Within r2SCAN+rVV10, Pb7Sb2F20 (P-1) is found to have a lowest optical vibration at Γ of 19 cm⁻¹ and a highest vibration at Γ, with the longitudinal shift of 559 cm⁻¹.
Within r²SCAN, a (12-38) slab of TiTaRe2 (R-3m) is found to have a surface energy of 3.47 J/m2.
AcTe2S (Cmcm) was studied in r2SCAN+rVV10, where its density equals 7.05 g/cm³, its energy above competing phases equals -43 meV/atom, its cohesive energy equals 4.51 eV/atom and its states at Fermi level equals 0.16 per eV per atom.
Within r²SCAN, KNa2PO4 (P-421c) is found to have a largest coupling of a longitudinal thickness vibration of 0.2 %, a largest longitudinal piezoelectric strain coefficient of 2.1 pC/N, a largest longitudinal piezoelectric stress coefficient of 0.09 C/m², a largest transverse coefficient e31,f of a clamped film of 0.12 C/m², a largest longitudinal piezoelectric voltage coefficient of 34.3 mV m/N and a largest harvesting figure e31,f²/ε of 0.2 GPa.